DFT results

| crystal | case | method | remark | result |
|---|---|---|---|---|
| clean Mo(110) surface | reaction Ru(EtCp)2 → C14H17Ru* + H* (by C-H scission; Ru(EtCp)2 = bis(ethylcyclopentadienyl)ruthenium) at a full inhibitor layer of (dimethylamino)trimethylsilane (bound by SiMe3(NMe2) → SiC5H14N* + ½ H2; 2.0 per nm²), 1.54 nm² supercell | r2SCAN+rVV10 | the inhibitors move aside, over an unknown barrier | Bader charge of the reacting Mo atom at the transition state 0.22 e; Bader charge of the reacting C atom at the transition state -0.33 e; Bader charge of the reacting H atom at the transition state -0.11 e |
| SiOCH modeled as methylated amorphous SiO2 with 2.8 Si-CH3 and 1.4 OH groups per nm², following O-H* + MoO2Br2 → O-MoO2Br* + HBr | reaction MoO2Br* + H2 → MoHOBr(OH)*, 1.45 nm² supercell | r2SCAN+rVV10 | one patch of a glass that a learned potential made; the slab may have a lower form | Bader charge of the reacting Mo atom at the transition state 2.51 e; Bader charge of the reacting O atom at the transition state -0.92 e |
| clean W(110) surface | reaction MoO2Cl2 → MoO2Cl* + Cl* at a full inhibitor layer of 3-hexyne (bound by hexyne → C6H9* + ½ H2; 3.4 per nm²), less one molecule per cell,, 1.48 nm² supercell | r2SCAN+rVV10 | an unconfirmed saddle | Bader charge of the reacting Mo atom at the transition state 1.44 e; Bader charge of the reacting Cl atom at the transition state -0.61 e |
| β-Si3N4(0001) with 6.0 OH and 6.0 NH per nm², carrying the product of O-H* + MoO2(acac)2 → O-MoO2(acac)* + Hacac | reaction MoO2(acac)* + H2 → MoHO2* + Hacac, 1.50 nm² supercell | r2SCAN+rVV10 | the slab has a lower form | Bader charge of the reacting Mo atom at the transition state 2.65 e |